DFT results

## RhIrBi6 (C2/m), 193Ir Mössbauer spectrum
r²SCAN+rVV10 results
ΔE_Q(Ir): -0.12 mm/s
Ir-site V_zz: -0.76 ×10²¹ V/m²
Ir-site field-gradient asymmetry parameter: 0.62

## intermetallic VNiPt6 (P4/mmm)
DFT-r2SCAN results
V-site V_zz: -0.36 ×10²¹ V/m²
unsigned quadrupole coupling constant (QCC) of V: 0.450 MHz
highest NQR transition frequency for V: 0.097 MHz

## Li2Ba2Cd (Immm)
DFT-r2SCAN results
Cd-site field-gradient asymmetry parameter: 0.26

## PtYGeSi (Cmcm)
DFT-r2SCAN results
Pt-site V_zz: -1.17 ×10²¹ V/m²
Pt-site field-gradient asymmetry parameter: 0.35